Ag self-diffusion along the Σ11 (113)[1-10] symmetric tilt grain boundary in fcc Ag; GGA-PBEsol (remark: the same calculation in r2SCAN missed its lab check; may depend on the cell's width); migration barrier of the Ag self-interstitial (along [33-2]): 0.49 eV
H interstitial near the Si(001) interface with Al₂O₃, 7.9 Å into the Si from interface 2, the lower (001) face of Si against Al2O3, bonded to 2 Si at charge +1, bonded to 1 Si at charge -1; TASK (remark: one site in one model; a metastable level in HSE06; the same calculation in HSE06 missed its lab check); transition level above valence band of Si (+1/0): 0.60 eV; transition level above valence band of Si (0/-1): 0.61 eV
one Ne atom on free-standing graphene with a divacancy whose 4 rim atoms are replaced by O; transition-state theory on RPBE-D3(0) on r2SCAN+rVV10 geometries (remark: not checked against measurements; rough, by a factor of ten or more; no tunnelling); log10 of the rate of crossing the barrier through the sheet in s⁻¹ (per opening, from the gas at 1 bar, 25 °C): -43.9; log10 of the rate of crossing the barrier through the sheet in s⁻¹ (per opening, from the gas at 1 bar, 400 °C): -16.1
gaseous InCl3(NMe3)⁺, doublet, in loosely held pieces, cation of: trichloro(trimethylamine)indium; ωB97X-D3(BJ); Hirshfeld charge on the In atom: 0.69 e; least positive Hirshfeld charge on one Cl atom: -0.23 e; most positive Hirshfeld charge on one Cl atom: -0.15 e; Hirshfeld spin population on the In atom: 0.00; Hirshfeld spin population on each Cl atom: 0.00
interstitial B at the Σ3 (112)[1-10] symmetric tilt grain boundary in fluorite CoSi2, one solute atom per 1.04 nm²; GGA-PBEsol (remark: not checked against measurements; the fracture surfaces are metastable); Rice-Wang change in the work of separation per solute atom (negative if embrittling) (solute at its most stable site on either fracture surface): -0.46 eV
gas-phase dissociative electron attachment e⁻ + ZrCl2(OtBu) → ZrCl(OtBu)⁻ + Cl; B2GP-PLYP-D3(BJ)//ωB97X-D3(BJ) (remark: not checked against measurements); thermochemical threshold energy at 0 K: 4.37 eV
amorphous Ga₂O₃, O atom (bonded to 3 Ga; 2.50 Å from the defect) at interstitial H (charge +1; as a hydroxyl; nearest metals Ga at 2.4 Å, Ga at 2.5 Å, Ga at 2.8 Å, Ga at 3.3 Å and Ga at 3.3 Å); r²SCAN (remark: not checked against measurements; a learned potential made the glass; includes a lasting rearrangement of the glass; without the cell's charged background, about 0.2 eV higher per unit of positive charge; with the core hole its sign may differ); initial-state O 1s binding-energy shift (relative to its element's mean in the defect-free film): -0.27 eV; initial-state O 1s binding-energy shift (relative to the same atom without the defect): -0.06 eV
amorphous Si₃N₄ film surface with NH₂ and NH site densities of 4.3 and 4.3 nm⁻², respectively, reaction aniline → NHPh* + H* (by N-H scission, opening one of the surface's Si-N bonds), simulation cell cross-section 1.16 nm²; rev-vdW-DF2//r2SCAN+rVV10 (remark: not checked against measurements; its edge-sharing tetrahedra may be unusually reactive; one patch of a glass that a learned potential made; the slab has a lower form); reaction energy (from the separated reactants to the adsorbed products): -0.63 eV
gaseous CFCl⁻, doublet, anion of: chlorofluoromethylene; ωB97X-D3(BJ); zero-point energy: 0.103 eV
oxygen vacancy (V_O) close to the interface between amorphous Al₂O₃ and amorphous InGa₃Zn₂O₈, interface 1, depth 2.4 Å into a-InGa₃Zn₂O₈, CN(Ga) = 2, CN(Zn) = 2; TASK (remark: one site in one model; a metastable level in HSE06; includes a wider rearrangement of the stack; not converged with the cell's size; the same calculation in HSE06 missed its lab check); transition level above valence band of amorphous InGa3Zn2O8 (+1/0): 1.11 eV
interstitial O near the interface of amorphous HfO2 on amorphous In3GaZn2O8, 1.0 Å into the amorphous HfO2 from interface 1, bonded to 1 In + 2 O at charge +2, bonded to 1 Hf + 1 In + 1 Zn at charge -2, Fermi level at the VBM of amorphous In3GaZn2O8, against O2 molecules; r²SCAN (remark: one site in one model; not checked against measurements); formation energy (charge +1): 0.35 eV; formation energy (charge 0): 0.55 eV; formation energy (charge -1): 1.36 eV; formation energy (charge -2): 1.81 eV
pre-reaction complex of the gas-phase protolysis TiCl₄ + (CH₃)₂NNH₂ → Ti(CH₃N(CH₃)NH)Cl₃ + HCl, singlet spin state; PW6B95-D3(BJ)//ωB97X-D3(BJ) (remark: not checked against measurements); enthalpy at 298 K relative to the separated reactants: -73.1 kJ/mol